Simulation summary

a shorted capacitor of polar (Pca21) Hf0.5Zr0.5O2 (001) between W(110) electrodes, 8 cation planes thick, ordered alloy, bcc W strained to fit the film, abrupt single-domain model, polarization counted from cubic fluorite, with Mo in place of the metal of the electrode's first plane at its top interface, polarized away from the top interface by TASK on r2SCAN+rVV10 geometries (remark: not checked against measurements) => out-of-plane electric field in the film (negative if it opposes the polarization) 2.6 MV/cm